{"formula": "YbBr2", "sg": "No. 60", "case": "(001)-oriented surface, film thickness 10.8 Å", "xc": "TM", "remark": "4f levels left out", "E_vac − E_VBM [eV]": 6.91}
{"formula": "Cd2HgS3", "sg": "No. 36", "case": "(100)-oriented surface, film thickness 12.4 Å", "xc": "DFT-HSE06", "E_vac − E_VBM [eV]": 6.42}